Relaxed structures from a DFT study of As on P's site at the In core of the 30° Shockley partial in InP (F-43m)

They can include metastable forms and reference structures, such as a clean host or a free molecule. Learned potentials proposed many of the starting structures, and made any amorphous part.

The defect in the dipole's cell (AsIn288P287, charge -2), relaxed in r2SCAN:
576
Lattice="22.3452 -20.4671 0.9988 21.172 20.4671 -0.9253 0 0 16.707" pbc="T T T"
P 13.008 9.778 -0.398
In 27.553 7.226 -0.254
P 27.518 9.78 -0.252
In 15.434 10.625 -0.271
In 29.915 10.652 -0.335
P 17.898 6.386 -0.228
P 25.148 6.377 -0.196
In 20.315 7.228 -0.192
P 20.288 9.784 -0.203
In 22.702 10.634 -0.197
P 15.466 13.188 -0.243
P 22.706 13.189 -0.152
In 17.89 14.038 -0.164
In 25.116 14.047 -0.184
In 25.222 3.823 -0.138
P 17.963 16.595 -0.063
P 25.141 16.598 -0.09
In 20.384 17.468 -0.041
P 13.526 -0.491 0.097
In 27.982 -2.981 0.236
In 13.548 -3.045 0.264
P 30.528 -7.23 0.395
P 32.974 -3.741 0.38
In 11.184 -6.567 0.463
In 32.948 -6.323 0.486
P 11.229 -4.059 0.48
P 8.742 -7.279 0.633
In 6.367 -2.989 0.785
In 35.416 -2.923 0.857
P 6.437 -0.442 1.03
In 4.096 0.449 1.046
P 42.924 -0.44 1.111
In 40.544 0.43 1.176
P 35.618 -0.39 1.284
P 4.413 2.995 1.277
In 6.881 3.787 1.381
In 35.925 3.89 1.525
P 6.929 6.361 1.456
P 35.968 6.439 1.562
In 9.363 7.193 1.63
P 9.994 -0.657 1.667
P 11.898 2.905 1.734
P 33.519 3.128 1.691
In 31.146 7.287 1.704
P 31.134 9.827 1.733
In 11.794 10.667 1.667
In 14.304 3.81 1.847
P 14.248 6.373 1.766
P 28.761 6.389 1.83
P 16.656 9.783 1.827
In 26.32 10.639 1.843
P 19.198 2.979 1.945
In 28.822 3.832 1.891
P 21.533 6.382 1.902
In 16.669 7.223 1.852
In 23.943 7.23 1.893
P 23.911 9.785 1.887
In 19.076 10.631 1.885
P 19.092 13.189 1.927
P 26.319 13.19 1.886
In 21.508 14.045 1.945
P 31.259 -0.453 1.977
P 26.426 2.971 1.957
In 21.604 3.827 1.963
P 21.558 16.6 2.042
In 23.97 17.473 2.018
P 17.006 -0.435 2.123
P 24.172 -0.441 2.107
In 12.271 0.38 2.124
In 19.383 0.429 2.104
In 26.57 0.416 2.07
P 19.522 -17.478 2.307
In 21.933 -16.616 2.267
P 22.004 -14.057 2.344
In 21.992 -6.392 2.336
P 21.924 -3.837 2.256
In 17.118 -2.988 2.268
In 24.335 -2.994 2.268
In 33.504 0.662 2.334
In 17.2 -13.19 2.4
In 24.424 -13.211 2.358
P 17.2 -10.637 2.424
P 24.444 -10.65 2.378
In 19.609 -9.792 2.375
In 26.87 -9.816 2.435
P 26.855 -7.253 2.39
P 19.582 -7.237 2.35
In 14.767 -6.418 2.419
P 14.74 -3.87 2.359
P 29.227 -3.839 2.355
In 31.648 -2.951 2.399
In 12.39 -9.856 2.542
In 29.277 -6.398 2.463
In 9.999 -3.117 2.5
P 31.728 -10.692 2.567
P 12.389 -7.325 2.554
P 34.162 -7.222 2.602
In 7.551 -6.411 2.738
In 36.596 -6.401 2.832
P 7.575 -3.87 2.823
P 36.655 -3.84 2.927
In 39.103 -3.008 3.029
P 2.909 -0.437 3.107
In 7.892 0.326 3.071
In 0.545 0.44 3.166
P 39.358 -0.459 3.25
In 36.971 0.374 3.361
P 8.162 2.887 3.446
P 37.093 2.959 3.578
P 10.591 6.302 3.732
In 34.775 7.276 3.67
In 10.613 3.705 3.783
In 32.378 3.99 3.808
P 32.345 6.517 3.799
In 13.002 7.208 3.835
P 13.009 9.786 3.773
In 29.927 10.664 3.834
In 27.556 7.244 3.92
P 27.526 9.795 3.923
In 15.432 10.636 3.905
P 15.456 13.201 3.933
P 15.555 2.974 3.963
P 30.033 2.97 3.965
In 17.966 3.826 4.019
In 25.215 3.826 4.037
P 17.901 6.383 3.95
P 25.153 6.382 3.981
In 20.316 7.227 3.987
P 20.294 9.783 3.973
In 22.707 10.637 3.98
P 22.717 13.191 4.021
In 17.883 14.043 4.017
In 25.128 14.056 3.987
In 30.117 0.391 4.103
P 22.816 2.973 4.062
P 17.942 16.6 4.123
P 25.176 16.605 4.071
In 20.366 17.468 4.141
P 27.728 -0.451 4.195
P 20.576 -0.432 4.206
In 15.759 0.424 4.176
In 22.968 0.42 4.187
In 20.711 -2.985 4.338
P 13.39 -0.452 4.256
P 23.125 -17.47 4.351
In 18.313 -16.626 4.405
In 25.558 -16.617 4.369
P 25.631 -14.056 4.448
In 20.797 -13.208 4.438
P 23.206 -7.243 4.434
In 18.373 -6.389 4.441
P 18.314 -3.836 4.369
P 25.56 -3.848 4.375
In 13.503 -3.005 4.421
In 27.978 -2.995 4.417
P 18.387 -14.063 4.478
In 28.07 -13.242 4.539
P 28.096 -10.668 4.532
P 20.811 -10.647 4.464
In 15.998 -9.792 4.524
In 23.227 -9.802 4.463
P 15.973 -7.243 4.511
In 25.626 -6.405 4.465
P 32.988 -3.733 4.541
P 13.599 -10.651 4.627
In 30.52 -9.807 4.637
P 30.532 -7.229 4.569
In 11.164 -6.442 4.62
P 11.145 -3.911 4.613
In 32.952 -6.318 4.661
P 8.75 -7.262 4.804
In 6.407 -2.954 4.941
In 35.454 -2.972 5.029
P 6.551 -0.419 5.138
In 33.587 0.655 5.133
In 4.186 0.425 5.163
P 42.868 -0.439 5.314
In 40.483 0.427 5.386
P 4.436 2.981 5.44
P 35.83 -0.472 5.493
In 6.917 3.734 5.54
P 6.943 6.326 5.619
In 35.95 3.897 5.683
P 35.977 6.445 5.745
P 9.804 -0.585 5.825
In 9.368 7.183 5.796
In 11.794 10.665 5.841
P 11.892 2.905 5.922
P 33.562 3.106 5.866
P 14.249 6.372 5.94
In 31.141 7.308 5.905
P 31.131 9.847 5.917
In 14.29 3.805 6.024
In 28.812 3.841 6.029
P 28.758 6.399 6.002
In 16.667 7.224 6.025
P 16.658 9.785 5.999
In 26.32 10.641 6.021
P 19.193 2.979 6.126
P 26.417 2.973 6.13
In 21.601 3.824 6.144
P 21.533 6.38 6.081
In 23.943 7.229 6.07
P 23.912 9.784 6.064
In 19.078 10.631 6.059
P 19.1 13.188 6.097
P 26.318 13.19 6.062
In 21.516 14.048 6.115
P 31.462 -0.381 6.178
P 21.577 16.603 6.205
In 23.992 17.478 6.173
P 16.961 -0.427 6.286
P 24.145 -0.445 6.298
In 12.067 0.345 6.317
In 19.351 0.427 6.274
In 26.532 0.419 6.267
In 21.921 -16.616 6.444
P 21.918 -3.838 6.442
In 17.087 -2.979 6.443
In 24.328 -2.995 6.446
P 19.508 -17.48 6.484
P 22.001 -14.056 6.521
In 24.421 -13.206 6.535
P 19.579 -7.234 6.536
In 21.989 -6.393 6.518
P 14.7 -3.838 6.526
P 29.255 -3.818 6.526
In 17.207 -13.184 6.579
P 17.202 -10.632 6.609
P 24.448 -10.645 6.554
In 19.609 -9.789 6.557
In 26.875 -9.809 6.607
P 26.867 -7.244 6.563
In 14.75 -6.387 6.595
In 29.29 -6.383 6.637
In 31.677 -2.907 6.559
P 31.73 -10.699 6.74
In 12.377 -9.806 6.715
P 12.36 -7.266 6.711
In 9.94 -2.945 6.698
P 34.16 -7.223 6.779
In 7.547 -6.4 6.907
In 36.594 -6.405 7.022
P 7.562 -3.868 6.998
P 36.644 -3.846 7.136
In 39.085 -2.995 7.217
P 2.958 -0.43 7.237
In 7.987 0.315 7.326
In 0.586 0.437 7.316
P 39.301 -0.442 7.477
In 36.912 0.453 7.613
P 8.149 2.9 7.653
P 37.096 3.008 7.766
In 34.762 7.289 7.844
In 10.593 3.723 7.95
P 10.591 6.315 7.91
P 13.014 9.785 7.945
In 32.364 3.909 7.957
P 32.354 6.462 7.965
In 13.004 7.209 8.007
In 29.918 10.679 8.013
P 15.546 2.978 8.141
P 29.995 3.012 8.126
P 17.897 6.385 8.126
In 27.554 7.235 8.1
P 27.524 9.79 8.101
In 15.438 10.631 8.081
P 15.47 13.194 8.109
In 30.166 0.466 8.2
P 22.814 2.97 8.243
In 17.955 3.827 8.196
In 25.219 3.825 8.218
P 25.149 6.38 8.16
In 20.313 7.228 8.163
P 20.291 9.785 8.15
In 22.705 10.638 8.155
P 22.714 13.193 8.197
In 17.895 14.042 8.188
In 25.124 14.057 8.159
P 25.163 16.608 8.248
P 27.778 -0.434 8.337
In 15.719 0.425 8.349
P 17.974 16.599 8.281
In 20.398 17.468 8.309
P 13.347 -0.431 8.424
P 20.537 -0.432 8.389
In 22.937 0.416 8.374
P 23.135 -17.472 8.517
In 25.569 -16.62 8.523
P 18.288 -3.828 8.547
P 25.566 -3.843 8.545
In 20.692 -2.984 8.517
In 18.328 -16.617 8.59
P 25.636 -14.059 8.617
In 20.803 -13.206 8.617
P 20.819 -10.647 8.639
In 23.234 -9.801 8.64
P 23.215 -7.243 8.609
In 18.357 -6.382 8.62
In 25.633 -6.401 8.638
In 13.469 -2.977 8.603
In 27.98 -2.981 8.577
P 18.394 -14.057 8.656
In 28.076 -13.245 8.69
P 28.097 -10.671 8.7
In 15.984 -9.781 8.701
P 15.951 -7.228 8.688
P 30.53 -7.235 8.744
P 32.975 -3.742 8.704
P 13.578 -10.625 8.803
In 30.522 -9.813 8.809
In 11.146 -6.401 8.794
In 32.948 -6.325 8.839
P 11.106 -3.873 8.778
P 8.743 -7.252 8.977
In 6.395 -2.965 9.108
In 35.415 -2.926 9.213
P 6.519 -0.418 9.302
In 4.161 0.439 9.331
P 42.941 -0.441 9.484
In 40.557 0.426 9.539
P 35.617 -0.394 9.645
P 4.425 2.992 9.614
In 6.892 3.788 9.699
P 6.933 6.364 9.795
In 35.925 3.891 9.875
P 35.971 6.44 9.912
P 33.521 3.128 10.046
In 9.368 7.191 9.972
In 11.801 10.657 10.014
P 9.794 -0.56 10.126
P 11.882 2.919 10.095
P 14.246 6.378 10.118
In 31.149 7.304 10.057
P 31.131 9.848 10.084
In 14.281 3.812 10.2
In 28.826 3.835 10.242
P 28.766 6.395 10.182
In 16.666 7.224 10.204
In 23.936 7.227 10.248
P 16.658 9.786 10.179
P 23.908 9.782 10.241
In 19.078 10.635 10.237
In 26.316 10.638 10.196
P 26.309 13.188 10.238
P 31.251 -0.431 10.319
P 19.179 2.975 10.303
P 26.429 2.972 10.309
In 21.59 3.819 10.32
P 21.526 6.376 10.258
P 19.1 13.194 10.279
In 21.518 14.052 10.295
In 26.573 0.418 10.42
P 21.582 16.609 10.392
In 24.001 17.48 10.359
P 16.896 -0.422 10.486
P 24.176 -0.443 10.457
In 12.063 0.369 10.505
In 19.302 0.421 10.46
In 21.94 -16.621 10.617
P 21.926 -3.839 10.607
In 17.061 -2.973 10.625
In 24.337 -2.995 10.619
P 19.528 -17.481 10.659
P 22.009 -14.061 10.697
In 24.428 -13.215 10.708
P 24.447 -10.654 10.73
In 19.611 -9.792 10.728
P 26.857 -7.256 10.738
P 19.583 -7.237 10.701
In 21.994 -6.393 10.689
P 14.663 -3.82 10.713
P 29.21 -3.844 10.697
In 31.611 -2.93 10.686
In 33.504 0.661 10.689
In 17.202 -13.189 10.752
P 17.203 -10.635 10.773
In 26.872 -9.819 10.777
In 14.731 -6.372 10.777
In 29.279 -6.404 10.812
P 31.731 -10.694 10.919
In 12.362 -9.764 10.896
P 12.326 -7.211 10.908
P 34.17 -7.234 10.947
In 9.916 -2.942 10.879
In 7.538 -6.413 11.081
In 36.601 -6.401 11.187
P 7.553 -3.88 11.166
P 36.676 -3.84 11.274
In 39.122 -3.01 11.375
P 3.009 -0.427 11.449
In 7.883 0.399 11.408
In 0.617 0.431 11.52
P 39.366 -0.46 11.608
In 36.981 0.381 11.712
P 8.11 2.947 11.818
P 37.101 2.963 11.925
In 34.771 7.289 12.008
In 10.571 3.72 12.112
P 10.585 6.312 12.093
P 32.345 6.521 12.148
P 13.009 9.784 12.129
In 32.38 3.993 12.16
In 13 7.206 12.188
In 29.927 10.67 12.189
P 15.526 2.968 12.321
P 30.035 2.973 12.317
P 17.889 6.374 12.305
P 25.153 6.38 12.333
In 20.306 7.222 12.341
In 27.557 7.245 12.272
P 20.289 9.781 12.327
P 27.526 9.797 12.276
In 15.433 10.634 12.258
In 22.703 10.636 12.333
P 15.461 13.2 12.287
In 25.129 14.057 12.341
P 22.814 2.969 12.413
In 17.945 3.815 12.378
In 25.215 3.824 12.389
P 22.717 13.194 12.376
In 17.888 14.045 12.37
P 25.179 16.614 12.435
P 27.731 -0.451 12.544
P 20.565 -0.436 12.532
In 22.96 0.416 12.528
In 30.118 0.394 12.459
P 17.955 16.603 12.476
In 20.381 17.469 12.49
In 15.645 0.416 12.567
P 23.138 -17.475 12.701
In 25.568 -16.625 12.704
P 25.564 -3.851 12.725
P 18.302 -3.836 12.702
In 20.703 -2.988 12.682
P 13.226 -0.429 12.691
In 18.321 -16.627 12.756
P 18.393 -14.064 12.827
P 25.634 -14.063 12.799
In 20.803 -13.21 12.79
P 20.817 -10.65 12.813
In 23.232 -9.804 12.814
P 15.965 -7.238 12.842
P 23.211 -7.246 12.784
In 18.367 -6.389 12.785
In 25.63 -6.409 12.816
In 13.454 -2.974 12.809
In 27.98 -2.994 12.769
In 28.065 -13.229 12.869
P 28.09 -10.662 12.88
P 13.592 -10.634 12.948
In 15.996 -9.788 12.866
P 30.523 -7.241 12.923
As 32.996 -3.722 12.878
In 30.516 -9.815 12.987
In 32.953 -6.371 13.015
In 11.114 -6.344 13.01
P 11.047 -3.775 13.033
P 8.734 -7.252 13.159
In 6.426 -3.001 13.292
In 35.52 -2.952 13.389
P 6.659 -0.443 13.497
In 4.254 0.43 13.54
In 33.585 0.65 13.487
P 42.901 -0.438 13.656
In 40.509 0.428 13.733
P 35.841 -0.452 13.847
P 4.435 2.989 13.796
In 6.878 3.825 13.881
In 35.951 3.896 14.028
P 6.929 6.388 13.974
P 35.978 6.444 14.079
P 33.563 3.103 14.216
In 9.367 7.197 14.153
In 11.798 10.659 14.202
P 11.833 2.882 14.286
P 14.23 6.353 14.3
In 31.141 7.304 14.257
P 31.129 9.843 14.269
In 14.263 3.782 14.383
In 28.813 3.837 14.383
P 21.53 6.377 14.432
P 28.758 6.395 14.354
In 16.654 7.211 14.38
In 23.94 7.225 14.421
P 16.651 9.775 14.354
P 23.906 9.78 14.417
In 19.072 10.626 14.413
In 26.315 10.631 14.375
P 26.303 13.181 14.422
P 31.457 -0.371 14.542
P 19.194 2.975 14.475
P 26.419 2.971 14.481
In 21.602 3.821 14.494
P 19.097 13.185 14.453
In 21.514 14.047 14.471
In 23.99 17.48 14.537
P 16.978 -0.439 14.606
P 24.149 -0.448 14.637
In 19.364 0.423 14.606
In 26.536 0.416 14.617
P 21.575 16.604 14.564
P 19.516 -17.479 14.836
In 21.932 -16.62 14.795
P 21.923 -3.841 14.782
In 17.096 -2.99 14.787
In 24.333 -2.999 14.795
P 22.005 -14.059 14.874
In 17.208 -13.188 14.924
In 24.425 -13.209 14.886
P 17.204 -10.635 14.948
P 24.448 -10.648 14.908
In 19.612 -9.792 14.903
P 19.582 -7.238 14.876
P 26.866 -7.245 14.918
In 14.757 -6.41 14.939
In 21.992 -6.395 14.865
P 14.711 -3.862 14.857
P 29.244 -3.818 14.888
In 12.094 0.38 14.882
In 12.378 -9.824 15.045
In 26.873 -9.809 14.961
P 12.363 -7.283 15.029
In 29.29 -6.383 14.992
In 31.655 -2.892 14.96
P 31.729 -10.69 15.097
P 34.166 -7.234 15.142
In 7.535 -6.439 15.272
In 9.933 -3.099 15.263
In 36.598 -6.407 15.374
P 7.528 -3.899 15.383
P 36.663 -3.849 15.501
In 39.099 -2.994 15.574
P 2.993 -0.426 15.599
In 0.606 0.435 15.665
In 7.663 0.426 15.704
P 39.306 -0.439 15.817
In 36.922 0.465 15.965
P 8.088 2.956 15.988
P 9.939 -0.636 16.121
P 37.098 3.019 16.118
In 34.767 7.266 16.185
In 10.565 3.721 16.319
In 32.363 3.903 16.307
P 10.576 6.31 16.271
P 32.353 6.454 16.315
In 12.995 7.201 16.369
P 15.558 2.971 16.491
P 29.994 3.008 16.485
In 17.967 3.831 16.547
In 30.165 0.463 16.569
P 22.819 2.969 16.592
P 20.561 -0.435 16.719
P 27.776 -0.435 16.694
In 15.858 0.432 16.71
In 22.955 0.415 16.716
P 23.135 -17.473 16.876
In 18.332 -16.613 16.94
In 25.564 -16.621 16.886
P 18.309 -3.84 16.883
P 25.566 -3.843 16.903
In 20.708 -2.987 16.861
P 18.393 -14.053 17.007
P 25.633 -14.059 16.974
In 20.803 -13.204 16.968
P 20.817 -10.644 16.991
In 15.991 -9.802 17.045
In 23.232 -9.8 16.993
P 15.967 -7.251 17.025
P 23.212 -7.241 16.961
In 18.369 -6.394 16.964
In 25.632 -6.401 16.993
In 28.067 -13.232 17.062
P 13.587 -10.654 17.129
P 28.093 -10.662 17.063
In 30.519 -9.807 17.166
